Simulation summary

| compound | space group | system | functional | remark | result | measured |
|---|---|---|---|---|---|---|
| Pd5Sn | Cmmm | - | rMS-RPBEl | - | R(589 nm) 61.68 %; index of refraction n for 589 nm light 2.363; 589 nm extinction coefficient 3.655; index of refraction n for 193 nm light 1.320; 193 nm extinction coefficient 1.636 | - |
| Ni4Si | Cmmm | - | SOGGA | - | R(589 nm) 58.09 %; index of refraction n for 589 nm light 2.428; 589 nm extinction coefficient 3.379; index of refraction n for 193 nm light 1.272; 193 nm extinction coefficient 1.944 | - |
| TaTiW2 | Pmma | 4 + 4 superlattice | r2SCAN | - | R(589 nm) 46.83 %; index of refraction n for 589 nm light 2.641; 589 nm extinction coefficient 2.571; index of refraction n for 193 nm light 1.301; 193 nm extinction coefficient 3.151 | - |
| BaAu2Al2 | P4/nmm | - | PBEsol | - | R(589 nm) 66.03 %; 589 nm extinction coefficient 3.735; index of refraction n for 193 nm light 0.998; 193 nm extinction coefficient 1.726 | - |
| PtAg3 | Pm-3m | - | LDA | - | R(589 nm) 60.23 %; index of refraction n for 589 nm light 1.849; 589 nm extinction coefficient 3.237; index of refraction n for 193 nm light 1.100; 193 nm extinction coefficient 1.405 | - |
| W6SnPb | Pm-3 | 1 + 1 superlattice | r2SCAN | - | R(589 nm) 55.17 %; index of refraction n for 589 nm light 4.559; index of refraction n for 193 nm light 1.838; 193 nm extinction coefficient 2.475 | - |
| HfWSi | Pnma | - | PBEsol | - | R(589 nm) 49.10 %; index of refraction n for 589 nm light 3.705; index of refraction n for 193 nm light 1.945 | - |
| LiSePS | Pm | - | PBEsol | doubtful | R(589 nm) 47.09 %; 589 nm extinction coefficient 2.543 | - |
| Fe2CoGa | F-43m | - | r2SCAN | doubtful: two programs disagree under PBEsol | R(589 nm) 60.64 %; index of refraction n for 589 nm light 3.011; 589 nm extinction coefficient 3.810 | - |
| YbPd2Pt | P4/mmm | - | SCAN | - | R(589 nm) 55.16 %; index of refraction n for 589 nm light 2.985; 589 nm extinction coefficient 3.279; index of refraction n for 193 nm light 1.557; 193 nm extinction coefficient 2.046 | - |
| BaSrCd2Bi2H2 | P2_1/m | 2 + 2 superlattice | PBEsol | - | R(589 nm) 47.03 %; index of refraction n for 589 nm light 4.610; index of refraction n for 193 nm light 0.831; 193 nm extinction coefficient 1.655 | - |
| CuHg2BSe2S2 | C2 | 1 + 1 superlattice | SOGGA11-X | - | R(589 nm) 23.09 %; index of refraction n for 589 nm light 2.850; 589 nm extinction coefficient 0.000; index of refraction n for 193 nm light 2.612; 193 nm extinction coefficient 1.181 | - |
| D019 Ni3Sn | - | - | SCAN+rVV10 | - | R(589 nm) 59.52 %; index of refraction n for 589 nm light 2.374; 589 nm extinction coefficient 3.475; index of refraction n for 193 nm light 1.609; 193 nm extinction coefficient 1.990 | - |
| Ru2Ni4Al2C | P4/mmm | - | r2SCAN | - | R(589 nm) 57.91 %; index of refraction n for 589 nm light 2.657; 589 nm extinction coefficient 3.446; index of refraction n for 193 nm light 2.091; 193 nm extinction coefficient 1.795 | - |
| Mg2SnGeO6 | C2/m | 1 + 1 superlattice | G0W0+BSE | - | R(589 nm) 10.55 %; index of refraction n for 589 nm light 1.962 | - |
| MnNiS2 | P-4m2 | - | r2SCAN+rVV10 | - | R(589 nm) 41.76 %; index of refraction n for 589 nm light 2.523; 589 nm extinction coefficient 2.218; index of refraction n for 193 nm light 1.927; 193 nm extinction coefficient 1.598 | - |
| SrAuAs | P63/mmc | - | PBEsol | - | R(589 nm) 49.69 %; index of refraction n for 589 nm light 3.812; 589 nm extinction coefficient 2.675; index of refraction n for 193 nm light 1.532; 193 nm extinction coefficient 1.594 | - |
| AgCuAuInBi2 | Pmm2 | 1 + 1 superlattice | PBEsol+D3 | - | R(589 nm) 71.80 %; index of refraction n for 589 nm light 1.947; 589 nm extinction coefficient 4.351; index of refraction n for 193 nm light 0.836; 193 nm extinction coefficient 1.919 | - |
| LaPt4 | I4/mmm | - | LAK | - | R(589 nm) 55.17 %; index of refraction n for 589 nm light 3.309; 589 nm extinction coefficient 3.310; index of refraction n for 193 nm light 1.249; 193 nm extinction coefficient 2.046 | - |
| KNaNb2O6 | P4mm | 2 + 2 superlattice | PBEsol | - | R(589 nm) 20.72 %; index of refraction n for 589 nm light 2.671; 589 nm extinction coefficient 0.000; index of refraction n for 193 nm light 1.140; 193 nm extinction coefficient 0.511 | Na0.5K0.5NbO3 (alloy, Amm2): refractive index 2.23 (film, at 670 nm, along c, 298 K, approximate value, waveguide refractometry) |
| ZrTaNbN | P2_1/m | 2 + 2 superlattice | BEEF-vdW | - | R(589 nm) 58.98 %; index of refraction n for 589 nm light 2.628; 589 nm extinction coefficient 3.531; index of refraction n for 193 nm light 1.572; 193 nm extinction coefficient 2.308 | - |
| Ta2Pd | P4/nmm | - | LDA | - | R(589 nm) 56.42 %; index of refraction n for 589 nm light 3.417; 589 nm extinction coefficient 3.443; index of refraction n for 193 nm light 1.171; 193 nm extinction coefficient 2.430 | - |
| Nb3Si | Pmmn | - | TPSS | - | R(589 nm) 60.46 %; index of refraction n for 589 nm light 3.558; 589 nm extinction coefficient 3.901; index of refraction n for 193 nm light 1.493; 193 nm extinction coefficient 2.624 | - |
| Sr2SiGeO6 | P4/mmm | 1 + 1 superlattice | PBEsol | - | R(589 nm) 14.58 %; index of refraction n for 589 nm light 2.229; 589 nm extinction coefficient 0.108; index of refraction n for 193 nm light 2.488; 193 nm extinction coefficient 0.211 | - |